1. MnAlSi (I4/mmm): optB86b-vdW volume per atom 14 Å^3/atom
2. SrZrP2O8 (P-3m1): HSE06 volume per atom 14 Å^3/atom
3. Mg2RhAl2In (C2/m): HSE06 volume per atom 18 Å^3/atom
4. LiSnAs (R-3m), biaxial ε∥ = -2%, (10-10) plane: PET-OMAD-S (machine-learned potential) volume per atom 21 Å^3/atom